DFT results

Q: What does r2SCAN meta-GGA give for B2 PuAs?
A: The ε′(633 nm) is 2.9 and the imaginary part of the dielectric constant at a wavelength of 633 nm is 19.

Q: What does r2SCAN meta-GGA give for orthorhombic ordered YIn<sub>0.25</sub>Ga<sub>0.75</sub> (#25)?
A: The elastic stiffness constant C<sub>11</sub> is 118 GPa, the elastic stiffness constant C<sub>12</sub> is 52.2 GPa, the elastic stiffness constant C<sub>13</sub> is 36.3 GPa, the elastic stiffness constant C<sub>22</sub> is 107 GPa, the elastic stiffness constant C<sub>23</sub> is 41.2 GPa and the elastic stiffness constant C<sub>33</sub> is 140 GPa.

Q: What does r²SCAN+U+rVV10 give for Fe2InI6Cl2 (P1)?
A: The effective mass of electrons in the layer plane is 3.1 m0, the electron density-of-states effective mass is 5.9 m0, the effective density of states in the conduction band at 300 K is 3.6e+20 cm^-3, the energy difference from the first conduction band to the next with the same spin is 0.05 eV, the m<sub>h</sub>* is 1.5 m0 and the hole effective mass parallel to the layers is 1.0 m0.

Q: What does HSE06 hybrid DFT give for Cs2UW3O12 (P2/m)?
A: The highest U on-site moment magnitude within atom-centered spheres is 1.11 μB and the highest W on-site moment magnitude within atom-centered spheres is 0.43 μB.

Task: estimate the r²SCAN shifted to the HSE06 gap result for Tl2AgF8 (C2/m).
Answer: refractive index at 32° from [001] at a wavelength of 589 nm 1.77, refractive index n<sub>b</sub> at 589 nm 1.77 and 589 nm refractive index along an indicatrix axis inclined at 20° to a 1.93

Q: What does r2SCAN meta-GGA give for Ta3InC2 (P63/mmc)?
A: The reflectance at a wavelength of 450 nm is 59 %, the reflectance at a wavelength of 550 nm is 61 %, the reflectance at a wavelength of 633 nm is 53 % and the reflectance at a wavelength of 650 nm is 54 %.

Task: estimate the HSE06 hybrid DFT result for monoclinic La<sub>3</sub>VO<sub>5</sub>(OH)<sub>3</sub> (#11).
Answer: calculated E<sub>gap</sub> 3.47 eV

Q: What does r²SCAN shifted to the HSE06 gap give for Li3ZrV2S6 (C2/m)?
A: The zero-frequency electronic refractive index is 2.92, the ε<sub>∞</sub> is 8.54, the refractive index at 589 nm is 2.94, the birefringence Δn at long wavelengths is 0.845, the optical anisotropy Δn (589 nm) is 0.724 and the photon energy at which the direct absorption coefficient reaches 1 μm⁻¹ is 1.14 eV.

Task: estimate the r2SCAN meta-GGA result for rhombohedral Mg<sub>4</sub>Rh<sub>2</sub>CuAu (#166).
Answer: Im ε<sub>inter</sub> at ħω = 0.5 eV 84, Im ε<sub>inter</sub> at ħω = 0.75 eV 22, Im ε<sub>inter</sub> at ħω = 1 eV 15, Im ε<sub>inter</sub> at ħω = 1.25 eV 14, Im ε<sub>inter</sub> at ħω = 1.5 eV 14 and Im ε<sub>inter</sub> at ħω = 2 eV 10

Task: estimate the r2SCAN meta-GGA result for Ca2MnPt4Ge3 (P-4m2).
Answer: atomic volume 18.7 Å3/atom

Task: estimate the r2SCAN meta-GGA result for Y2RuIr3Ge4 (P-4m2).
Answer: Fermi-level density of states 0.44 per eV per atom

Task: estimate the r²SCAN+rVV10 result for monoclinic GeCl<sub>2</sub> (#15).
Answer: effective mass of holes in a direction inclined at 3° to [10−1] 0.59 m0, m<sub>h</sub>* (∥ b) 0.80 m0 and effective mass of holes in a direction inclined at 18° to [101] 3.5 m0

Q: What does r2SCAN meta-GGA give for tetragonal MoNiPt<sub>2</sub> (#139)?
A: The elastic stiffness constant C<sub>11</sub> is 367 GPa, the elastic stiffness constant C<sub>12</sub> is 245 GPa, the elastic stiffness constant C<sub>13</sub> is 216 GPa, the elastic stiffness constant C<sub>33</sub> is 412 GPa, the elastic stiffness constant C<sub>44</sub> is 156 GPa and the elastic stiffness constant C<sub>66</sub> is 196 GPa.

Q: What does r²SCAN+rVV10 give for Ba2ZnSnSe5 (Cmc21)?
A: The electron density-of-states effective mass is 0.22 m0, the effective density of states in the conduction band at 300 K is 2.6e+18 cm^-3, the spacing of the two lowest CBs is 0.46 eV, the m<sub>h</sub>* is 0.68 m0, the density of states effective mass of holes is 0.82 m0 and the effective density of states for holes at T = 300 K is 1.9e+19 cm^-3.

Q: What does r2SCAN meta-GGA give for FeMoO₄F (C2/c)?
A: The mean local plus induced spin moment per Fe atom is 4.89 μB.

Task: estimate the r2SCAN meta-GGA result for tetragonal Nb<sub>4</sub>MoFe (#123).
Answer: electric field gradient (EFG) V<sub>zz</sub> at iron nuclei -3.14 ×10²¹ V/m² and Fe-site field-gradient asymmetry parameter 0.00